{"compound": "Cd1 Mg1 Te2", "space_group": "P3m1, trigonal", "system": "-1.6% equibiaxial strain in (0001)", "method": "DFT (PBEsol)", "lowest optical phonon at the zone centre (negative if imaginary) [cm⁻¹]": 30.78, "mean electronic relative permittivity": 6.910, "long-wavelength refractive index (mean over directions)": 2.629}
{"compound": "Ge3 Si1", "space_group": "P3̄m1, trigonal", "method": "DFT (PBE)", "lowest optical phonon at the zone centre (negative if imaginary) [cm⁻¹]": 54.44}
{"compound": "Pd5 Se1 Zn1", "space_group": "P4/mmm, tetragonal", "method": "MACE-MPA-0 (machine-learned potential)", "lowest optical phonon at the zone centre (negative if imaginary) [cm⁻¹]": 76.50}
{"compound": "YGa2N3", "space_group": "Cm", "method": "PET-MAD-S 1.6 (machine-learned potential)", "lowest optical phonon at the zone centre (negative if imaginary) [cm⁻¹]": 89.57}
{"compound": "Co4 Fe5 Pt1", "space_group": "P4/mmm, tetragonal", "method": "SevenNet-0 (machine-learned potential)", "remark": "doubtful: it relaxed to a cell whose proportions differ from the given one's by over 8%", "lowest optical phonon at the zone centre (negative if imaginary) [cm⁻¹]": 46.26}
{"compound": "InAl2NP2", "space_group": "P3m1", "method": "PET-MAD-S 1.6+D3(BJ) (machine-learned potential)", "lowest optical phonon at the zone centre (negative if imaginary) [cm⁻¹]": 70.82}
{"compound": "hexagonal MoP", "method": "DFT (PBEsol)", "lowest optical phonon at the zone centre (negative if imaginary) [cm⁻¹]": 410.4}
{"compound": "CdPtInPb", "space_group": "F-43m", "method": "PET-OMat-S (machine-learned potential)", "lowest optical phonon at the zone centre (negative if imaginary) [cm⁻¹]": 13.68}
{"compound": "LiNbO3-type LiTaO₃", "system": "+1.5% strain along the [112̄0] axis, no transverse cell relaxation", "method": "DFT (PBE)", "lowest optical phonon at the zone centre (negative if imaginary) [cm⁻¹]": 130.8}
{"compound": "S2 Se1 Te1 Zn4", "space_group": "P4̄m2, tetragonal", "method": "PET-OMat-S (machine-learned potential)", "lowest optical phonon at the zone centre (negative if imaginary) [cm⁻¹]": 34.71}
{"compound": "C1 Ge5 Pb1 Si5", "space_group": "Cm, monoclinic", "method": "PET-OMAD-S (machine-learned potential)", "lowest optical phonon at the zone centre (negative if imaginary) [cm⁻¹]": 57.42}
{"compound": "Ta2NbVO10", "space_group": "Pmm2", "method": "DFT (PBEsol)", "lowest optical phonon at the zone centre (negative if imaginary) [cm⁻¹]": -524.4}
{"compound": "Mg2SiO4", "space_group": "I4/mmm", "method": "DFT (PBE)", "lowest optical phonon at the zone centre (negative if imaginary) [cm⁻¹]": -148.0, "mean electronic relative permittivity": 3.286}
{"compound": "Al2PAs", "space_group": "R3m", "system": "+2.4% biaxial strain in the (0001) plane", "method": "PET-MAD-S 1.6 (machine-learned potential)", "lowest optical phonon at the zone centre (negative if imaginary) [cm⁻¹]": 91.54}
{"compound": "La2 Li1 Rh2", "space_group": "P4/mbm, tetragonal", "method": "DFT (PBEsol)", "lowest optical phonon at the zone centre (negative if imaginary) [cm⁻¹]": 31.21}
{"compound": "As1 F1 Pt1", "system": "free-standing 2D crystal", "method": "DFT (LDA)", "lowest optical phonon at the zone centre (negative if imaginary) [cm⁻¹]": 184.1}
{"compound": "Cl2 Sr1", "space_group": "Pnnm, orthorhombic", "method": "DFT (r2SCAN)", "lowest optical phonon at the zone centre (negative if imaginary) [cm⁻¹]": 43.07}
{"compound": "In1 N2 Sc1", "space_group": "R3̄m, rhombohedral", "system": "-1.5% strain applied along the [0001] axis", "method": "DFT (PBEsol)", "lowest optical phonon at the zone centre (negative if imaginary) [cm⁻¹]": 140.0, "mean electronic relative permittivity": 9.076}
{"compound": "smithsonite (ZnCO₃)", "space_group": "R3̄c, rhombohedral", "system": "pressurized to 20 GPa", "method": "DFT (PBEsol)", "lowest optical phonon at the zone centre (negative if imaginary) [cm⁻¹]": 136.9, "mean electronic relative permittivity": 3.592, "long-wavelength refractive index (mean over directions)": 1.895, "birefringence (extraordinary less ordinary index)": -0.265, "experimental value": "ZnCO3 (R-3c) at ambient pressure: refractive index = 1.7; ZnCO3 (smithsonite, R-3c) at ambient pressure: size of the birefringence = 0.23 (at 589 nm)"}
{"compound": "Ca2 Nb1 O6 Ru1", "space_group": "P4/mmm, tetragonal", "method": "SevenNet-l3i5 (machine-learned potential)", "lowest optical phonon at the zone centre (negative if imaginary) [cm⁻¹]": -82.95}
{"compound": "Mg1 O2 Zn1", "space_group": "Pmc2₁, orthorhombic", "system": "+2% strain applied along the [100] axis", "method": "rigid-ion Morse (force field)", "lowest optical phonon at the zone centre (negative if imaginary) [cm⁻¹]": 101.8}
{"compound": "Bi1 I6 K2 Rb1", "space_group": "Fm3̄m, cubic", "method": "SevenNet-0 (machine-learned potential)", "lowest optical phonon at the zone centre (negative if imaginary) [cm⁻¹]": -28.47}
{"compound": "Ag2 Al1 Co1", "space_group": "P4/mmm, tetragonal", "system": "pressurized to 2 GPa", "method": "PET-OMAD-S (machine-learned potential)", "lowest optical phonon at the zone centre (negative if imaginary) [cm⁻¹]": 103.4}
{"compound": "Ga1 In1 O3", "space_group": "R3c, rhombohedral", "method": "DFT (r2SCAN)", "lowest optical phonon at the zone centre (negative if imaginary) [cm⁻¹]": 139.2}
{"compound": "Cd4 Hg2 Se3 Te3", "space_group": "P3m1, trigonal", "method": "Stillinger-Weber (force field)", "lowest optical phonon at the zone centre (negative if imaginary) [cm⁻¹]": 24.60}
{"compound": "In2NAs", "space_group": "P3m1", "method": "DFT (LDA)", "lowest optical phonon at the zone centre (negative if imaginary) [cm⁻¹]": 48.34}
{"compound": "CdI2-type SnSe₂", "system": "-2.25% strain along the [11̄00] axis, no transverse cell relaxation", "method": "PET-OMat-S+D3(BJ) (machine-learned potential)", "lowest optical phonon at the zone centre (negative if imaginary) [cm⁻¹]": 120.0}
{"compound": "C1 Si3", "space_group": "P4̄m2, tetragonal", "method": "GFN1-xTB (tight binding)", "lowest optical phonon at the zone centre (negative if imaginary) [cm⁻¹]": 180.9}
{"compound": "Al3 O6 Sc1", "space_group": "R3, rhombohedral", "method": "DFT (PBE)", "lowest optical phonon at the zone centre (negative if imaginary) [cm⁻¹]": 232.0}
{"compound": "In2GaAlN4", "space_group": "P21", "method": "GFN1-xTB (tight binding)", "lowest optical phonon at the zone centre (negative if imaginary) [cm⁻¹]": 69.22}
{"compound": "Hg1 Pb1 S1 Se1", "space_group": "Pmm2, orthorhombic", "method": "DFT (PBE)", "lowest optical phonon at the zone centre (negative if imaginary) [cm⁻¹]": 20.60}
{"compound": "B1 P1", "space_group": "P6₃mc, hexagonal", "system": "pressurized to 10 GPa", "method": "DFT (PBE)", "lowest optical phonon at the zone centre (negative if imaginary) [cm⁻¹]": 211.2, "mean electronic relative permittivity": 9.100, "experimental value": "B1 P1 (zinc-blende, F-43m) at ambient pressure: electronic permittivity = 8.2"}